Computed values

compound; space group; case; method; result; experiment
orthorhombic Cs2SiP2; Ibam, orthorhombic; -; r²SCAN+rVV10; "density 3.65 g/cm3; cohesion energy 3.34 eV/atom"; -
orthorhombic-II zirconium dioxide; -; -; r²SCAN, of the electrons alone, at long wavelengths; "refractive index (RI) 2.401; linear birefringence 0.038"; "ZrO2 (baddeleyite, P21/c): size of the birefringence 0.07 (single crystal, at 589 nm); ZrO2 (phase not stated): refractive index 2.2 (average index)"
SbAsO3; C2/c; -; r²SCAN, on the structure from r²SCAN+rVV10; high-frequency dielectric constant calculated with r2SCAN 4.14; -
Ba2HfSnO6; Fm-3m; carriers: electrons; HSE06 with spin-orbit coupling where it matters; electron effective mass 0.37 m0; -
CeNiSn; F-43m; -; r²SCAN; theoretical VBM–CBM gap 0.4 eV; -
Pb3V2O8; C2/c; -; r²SCAN+rVV10; theoretical VBM–CBM gap 3.2 eV; -
Sr3Pb5TeBr14; Cm; -; HSE06 with spin-orbit coupling; "fraction of the CBM spin texture along a single axis (HSE06) 64 %; HSE06 spin-splitting energy ΔE at the CBM 25 meV; E_g (HSE06+SOC) 1.97 eV; uniaxial share of the spin texture around the valence band maximum, calculated with HSE06 95 %; VB-edge spin splitting Δ_v from HSE06 177 meV; α_R (CBM, HSE06) 0.53 eV Å"; -
orthorhombic NaInTe2; Pna21, orthorhombic; -; r²SCAN+rVV10; "density 4.31 g/cm3; energy relative to competing phases 29 meV atom⁻¹; cohesion energy 2.90 eV/atom"; -